DFT results

formula  system  functional  remark  result
decomposition of SiHCl3* into SiCl3* and H* over Si/Ti-terminated TiSi2(131) in the C54 phase (lattice constants ordered a < b < c)  -  optB88-vdW//rev-vdW-DF2  not checked against measurements  ΔE_rxn (species adsorbed separately) -1.24 eV
bare W(110)  reaction Mo(PhEt)2 → C16H19Mo* + H* (by C-H scission; Mo(PhEt)2 = bis(ethylbenzene)molybdenum) at a full inhibitor layer of ethanol (bound by EtOH → C2H5O* + ½ H2; 6.7 per nm²), 1.48 nm² cell, gas at 10 Pa  transition-state theory on rev-vdW-DF2//r2SCAN+rVV10  not checked against measurements; an unconfirmed saddle; assumes that the H is carried off; with estimated vibrations  common logarithm of the net per-site reaction rate in s⁻¹ at 150 °C, competition from other reactions ignored -23.0; common logarithm of the net per-site reaction rate in s⁻¹ at 250 °C, competition from other reactions ignored -19.2; common logarithm of the net per-site reaction rate in s⁻¹ at 350 °C, competition from other reactions ignored -16.6
the gas-phase reaction Ir(iPr-amd)(C2H4)2 → Ir(C2H4)2 + iPr-amd  iPr-amd: N,N'-diisopropylacetamidinato  CCSD(T)//PBE0-D3(BJ)  not checked against measurements  BDE_298 354.0 kJ/mol
Ir(acac)(CO)* → Ir(CO)* + acac* on Ir(211)  acac: acetylacetonate  harmonic transition-state theory on rev-vdW-DF2  this method missed its lab check on barriers; the barrier may be too low, as DFT didn't follow the whole path  log10 of the forward rate coefficient in s⁻¹ at 200 °C 10.1; log10 of the forward rate coefficient in s⁻¹ at 300 °C 10.9; log10 of the forward rate coefficient in s⁻¹ at 400 °C 11.4; log10 of the reverse rate coefficient in s⁻¹ per surface site at 300 °C, for unit coverages of the reacting species 6.4